Computed values

At the DFT (LDA) level, rhombohedral ordered AlP₀.₅As₀.₅(112̄0) surface (R3m) (thickness t = 3.9 Å) shows a valence band maximum below the vacuum level of 6.1 eV.
According to DFT-PBEsol, a sheet of rhombohedral SSeW (R3m) (2L) (remark: doubtful) has a valence band maximum below the vacuum level of 5.7 eV.